DFT results

Cd3O2Cl2 in P21/c, electrons | r²SCAN+SOC | thermopower at 600 K for a doping level of 1e+18 cm⁻³ -404 μV/K | thermopower at 600 K for a doping level of 1e+19 cm⁻³ -214 μV/K | thermopower at 600 K for a doping level of 1e+20 cm⁻³ -71 μV/K